DFT results

r2SCAN meta-GGA gives AgReO4 in P3_121 (element: O) a mean screening shift of O 1s of 1.29 eV.